Simulation summary

Q: What does r2SCAN give for Mg2PdH4 in Pnma, no. 62 (no spin)?
A: The mass density is 3.70 g/cm3 and the cohesive energy is 2.64 eV per atom.

Task: estimate the r2SCAN result for RuVO4 in P21, no. 4.
Answer: mass density 5.96 g/cm3, energy above the lowest-energy combination of other phases 6 meV atom⁻¹, cohesive energy 5.65 eV per atom and D(E_F) 0.19 per eV per atom

Task: estimate the HSE06 result for Zr3Pd3Sb4 in I-43d, no. 220.
Answer: calculated bandgap 0.8 eV

Task: estimate the r2SCAN result for Li2Ti3Sb3 in P63/mcm, no. 193.
Answer: maximum on-site magnetic moment 0.93 μ_B, volume magnetization μ_0M 0.00 T, absolute value of the spin polarization at E_F 0.00 % and E(lowest non-FM order) − E(FM) -17 meV per magnetic atom

Q: What does r²SCAN+D4 give for Hf2Zr2C3Cl2 in P-3m1, no. 164?
A: The E_form is -1.5 eV per atom.

Task: estimate the HSE06 result for Li2PrGaS4 in I-42m, no. 121 (remark: 4f levels left out).
Answer: calculated bandgap 3.0 eV

Task: estimate the Boltzmann equation in the hybrid HSE06 result for YNb3O6 in Cm, no. 8.
Answer: relative coherence contribution to the lattice thermal conductivity at 300 K (BTE, HSE06) 2.32 %, κ_ph anisotropy ratio (max/min, 300 K, HSE06-BTE) 1.21, phonon thermal conductivity κ_ph in the direction where it is lowest, from the Boltzmann equation with HSE06 at 300 K 6.96 W/m-K, HSE06 mean relative line width of the phonon modes at 300 K from the Peierls-Boltzmann equation 1.35 % and directionally averaged HSE06 κ_L at 300 K 7.7 W/m-K

Q: What does r2SCAN give for ordered ZnHf0.5Ti0.5N2 in Pc, no. 7?
A: The mass density is 7.54 g/cm3, the energy above the lowest-energy combination of other phases is 29 meV atom⁻¹ and the cohesive energy is 5.23 eV per atom.

Task: estimate the r2SCAN result for the (10-10) face of MgCu2Sn in P63/mmc, no. 194.
Answer: WF 3.8 eV

Q: What does r2SCAN give for Pb2Re2O9 in I-4?
A: The E_form is -1.7 eV per atom.

Q: What does HSE06 give for HgCdSnS4 in I-4, no. 82?
A: The calculated minimum direct band gap is 2.01 eV.

Task: estimate the a search for hops corrected in HSE06 (with a learned potential, which alone relaxed some or all structures) result for BaCu2O4 in Fmmm, no. 69 (ion: Ba, by: vacancy, directions: 1).
Answer: activation energy for barium migration by the vacancy mechanism along the most favourable path, calculated with HSE06 1.13 eV

Q: What does r2SCAN give for antiperovskite Ca3SnO in Pm-3m?
A: The net magnetic moment μ is 0.0 μB per atom.

Q: What does r2SCAN give for Fe2Ga in P-3m1, no. 164?
A: The mass density is 8.11 g/cm3, the energy above the lowest-energy combination of other phases is 5 meV atom⁻¹, the cohesive energy is 4.17 eV per atom and the D(E_F) is 0.31 per eV per atom.

Task: estimate the r²SCAN+rVV10 result for KMgSb in P4/nmm, no. 129.
Answer: κ_ph,a (300 K, r2SCAN BTE) 5.35 W/m-K, BTE-calculated b-direction phonon thermal conductivity κ_ph at 300 K in r2SCAN 5.35 W/m-K, r2SCAN BTE lattice thermal conductivity along c at 300 K 1.88 W/m-K, Λ at κ_cum/κ_L = 0.5 (r2SCAN phonon BTE, 300 K) 31.3 nm, isotopically pure average lattice thermal conductivity at 300 K (r2SCAN, BTE) 4.27 W/m-K and 4ph scattering rate Γ_4ph normalised by the total rate for heat-carrying modes at 300 K (BTE with r2SCAN force constants) 10.0 %

Task: estimate the r²SCAN+rVV10 result for Be2SeS in P-4m2.
Answer: bulk elastic modulus 90 GPa

Task: estimate the HSE06 result for MnGeO4 in Cmmm, no. 65 (temperature: 300).
Answer: 4-phonon scattering normalised by total scattering for heat-transporting modes at 300 K (phonon Boltzmann equation, HSE06 hybrid DFT) 3.6 % and HSE06 BTE mean free path Λ_50 at 50% thermal conductivity accumulation at 300 K 79.2 nm

Task: estimate the r2SCAN result for OsB in P-6m2.
Answer: E_form -0.3 eV per atom

Task: estimate the isotropic Eliashberg theory in r²SCAN result for Tc7C in R-3, no. 148 (spin-orbit: if heavy).
Answer: superconducting T_c within the isotropic approximation to Eliashberg theory 21.7 K

Q: What does r2SCAN give for NaPtGa2Al4 in P4/mmm, no. 123?
A: The modulus of rigidity is 36 GPa and the modulus of elasticity is 95 GPa.

Q: What does Boltzmann equation in r²SCAN+rVV10 give for Cs2AgNbTe4 in P-1, no. 2 (temperature: 300)?
A: The r²SCAN+rVV10 κ_l,avg at T = 300 K is 0.28 W/m-K, the worst-direction phonon thermal conductivity k_ph at 300 K (Boltzmann transport, r2SCAN) is 0.26 W/m-K, the max/min LTC anisotropy at 300 K (DFT-r2SCAN + BTE) is 1.15, the r2SCAN BTE mode-averaged phonon linewidth normalized by frequency at 300 K is 5.69 % and the fractional contribution of intermode tunnelling to κ_ph at T = 300 K from the phonon Boltzmann equation in r2SCAN is 30.97 %.

Task: estimate the r²SCAN+U result for Ir2WO6 in P42/mnm, no. 136.
Answer: E_form -1.4 eV per atom

Task: estimate the G0W0@r²SCAN (with r²SCAN's spin-orbit coupling added) result for NbOCl2 in C2, no. 5.
Answer: calculated minimum direct band gap (G0W0+SOC) 2.37 eV and calculated G0W0+SOC direct–fundamental gap difference 0.07 eV

Task: estimate the r²SCAN+U result for KNiO2 in Pbca.
Answer: volume 15 Å³/atom